| Formula | System | Functional | Remark | N 1s binding energy (referenced to the vacuum level of the adsorbate-free surface, calibrated to one measured line) [eV] | ΔEB(N 1s) relative to the substrate line [eV] | Final-state (screening) contribution to the N 1s binding energy shift from the substrate line [eV] |
|---|---|---|---|---|---|---|
| NH2- and NH-covered beta-phase Si3N4(0001) (6.0 and 6.0 per nm², respectively) | surface N atom (bonded to 2 H and Si, and to Fe of the adsorbate; donating an H bond to N; level with the adsorbate-free surface's top heavy atom) beside the adsorbed product of the step Fe(CO)5 → Fe(CO)4* + CO, coverage 0.67 × 10¹⁴ cm⁻² | r2SCAN ΔSCF on r2SCAN+rVV10 geometries | its lab check passed, but had no case like this; the product may have lower forms; less sure, as electrons probably drifted into a level that the hole pulls down | 402.60 | 2.18 | 0.37 |